[r2SCAN+rVV10] aluminum telluride (Al2Te5) [I4/m, no. 87]: density = 5.16 g/cm³, energy above competing phases = -9 meV/atom, cohesive energy = 3.24 eV/atom
[r2SCAN+rVV10] LiBaSb [P63/mmc], (11-24) surface: surface energy = 0.70 J/m2